{"formula": "HfGe2N4", "sg": "I-42d", "xc": "PET-MAD-S 1.6 (machine-learned potential)", "remark": "doubtful: the cell and its end members may not have kept one structure", "energy of mixing ΔE_mix (reference states: Hf3N4 and Ge3N4, both in space group I-43d) [meV/atom]": 57.04}
{"formula": "Hf2GeN4", "sg": "I-42d", "xc": "MS-PBEl", "remark": "doubtful: the cell and its end members may not have kept one structure", "energy of mixing ΔE_mix (reference states: Hf3N4 and Ge3N4, both in space group I-43d) [meV/atom]": 30.23}